| crystal | symmetry | method | universal elastic anisotropy index |
|---|---|---|---|
| orthorhombic Mn$_{5}$Co | Cmmm, orthorhombic | DFT-r2SCAN | 2.1 |
| tetragonal Ba$_{3}$LaMg$_{4}$ | P4/mmm, tetragonal | DFT-r2SCAN | 1.8 |
| tetragonal V$_{2}$WMn$_{3}$ | P4/mmm, tetragonal | DFT-r2SCAN | 0.32 |
| monoclinic BiMgAuTe$_{3}$ | P2$_{1}$/m, monoclinic | r²SCAN+rVV10 | 2.9 |